Calculated properties

We ran r2SCAN meta-GGA on La2MgCo [#12] and found that its unscreened plasma energy of free electrons is 2.47 eV, its least unscreened plasma energy over polarisations is 2.16 eV, its lowest plasmon is 11.27 eV, its plasmonic quality −ε1/ε2 at 633 nm is 0.18, its sunlight absorbed by an opaque piece is 40 % and its daylight through a 10 nm film is 27 %. We ran r2SCAN meta-GGA on InGa3Al [#12] and found that its unscreened plasma energy of free electrons is 6.68 eV, its least unscreened plasma energy over polarisations is 6.11 eV, its lowest plasmon is 13.12 eV, its plasmonic quality −ε1/ε2 at 633 nm is 1.2, its sunlight absorbed by an opaque piece is 16 % and its daylight through a 10 nm film is 9 %. We ran r2SCAN meta-GGA on MgRh2P [Cmcm] and found that its unscreened plasma energy of free electrons is 4.12 eV, its least unscreened plasma energy over polarisations is 3.07 eV, its lowest plasmon is 20.99 eV, its sunlight absorbed by an opaque piece is 48 %, its daylight through a 10 nm film is 34 % and its width of hyperbolic range is 0.00 eV. When CaMg6Ag6 [#71] is calculated with r2SCAN meta-GGA, the unscreened plasma energy of free electrons is 5.84 eV, the least unscreened plasma energy over polarisations is 5.51 eV, the lowest plasmon is 9.11 eV, the plasmonic quality −ε1/ε2 at 633 nm is 3.1, the sunlight absorbed by an opaque piece is 15 % and the daylight through a 10 nm film is 43 %. We ran r2SCAN meta-GGA on Ba2AgTl3 [Cm] and found that its unscreened plasma energy of free electrons is 2.43 eV, its least unscreened plasma energy over polarisations is 1.99 eV, its lowest plasmon is 9.14 eV, its plasmonic quality −ε1/ε2 at 633 nm is 0.14, its sunlight absorbed by an opaque piece is 43 % and its daylight through a 10 nm film is 25 %. When Mg2CuAu4 [#139] is calculated with r2SCAN meta-GGA, the unscreened plasma energy of free electrons is 6.40 eV, the least unscreened plasma energy over polarisations is 6.11 eV, the plasmonic quality −ε1/ε2 at 633 nm is 1.2, the sunlight absorbed by an opaque piece is 23 %, the daylight through a 10 nm film is 31 % and the width of hyperbolic range is 0.00 eV. We ran r2SCAN meta-GGA on Ti3TaN [C2/m] and found that its unscreened plasma energy of free electrons is 2.15 eV, its least unscreened plasma energy over polarisations is 1.58 eV, its lowest plasmon is 18.25 eV, its plasmonic quality −ε1/ε2 at 633 nm is 0.06, its sunlight absorbed by an opaque piece is 42 % and its daylight through a 10 nm film is 24 %. When Sr2Au4Ga3Sn [P-4m2] is calculated with r2SCAN meta-GGA, the unscreened plasma energy of free electrons is 5.08 eV, the least unscreened plasma energy over polarisations is 3.38 eV, the lowest plasmon is 11.72 eV, the plasmonic quality −ε1/ε2 at 633 nm is 0.71, the sunlight absorbed by an opaque piece is 32 % and the daylight through a 10 nm film is 28 %.